First-principles data

When Fe₃ZnSn₂ in P6/mmm is calculated with r2SCAN, the shear modulus G is 58 GPa and the elastic modulus is 148 GPa.
When Sn₇Te₃S₁₀Cl₈ in P1 is calculated with r²SCAN+rVV10, the incompressibility is 18 GPa.
We ran r²SCAN+rVV10 on Zr₃BeAlC₄ in R3m and found that its spectral width of the transparent region above the lowest plasmon frequency is 0.00 eV, its hyperbolic bandwidth is 0.58 eV, its CIE 1976 a,b chroma is 8, its L* is 62, its a* (CIE 1976 L*a*b*) is 6 and its color coordinate b* is -4.
We ran HSE06 on Cs₂Ni₃HfTe₆ in R3̄m and found that its theoretical direct gap E_g^dir is 1.09 eV and its theoretical energy gap including spin-orbit interaction is 0.58 eV.
We ran r2SCAN on Zn₃Al in P4/mmm and found that its cell volume per atom is 14.8 Å³/atom.
We ran r²SCAN+rVV10 on Sr2GeMoO6 in P4/mmm and found that its incompressibility is 188 GPa.
We ran r2SCAN on DyAlB4 in P6/mmm and found that its phonon-limited resistivity along the most conductive direction at 300 K is 10.54 uOhm cm.
When NbMnFeCo in F-43m is calculated with r2SCAN, the E_f is -0.06 eV per atom.
We ran r2SCAN on K₃NaSr₃Mn₁₂Ga₄As₁₄Te₂ in P3̄m1 and found that its maximum local moment m_max is 4.07 μ_B, its μ_0M_s is 0.00 T and its E(lowest non-FM order) − E(FM) is -264.2 meV per magnetic atom.
We ran HSE06 on Ca₃Cu₂Zn₂Sb₄ in P3̄m1 and found that its theoretical bandgap is 0.20 eV.
We ran r2SCAN on the (001) TiPdPb surface in I4̄c2 and found that its specific surface energy is 1.04 J/m^2.
We ran r2SCAN on SmMg3Bi in P4/nmm and found that its cell volume per atom is 25.6 Å³/atom.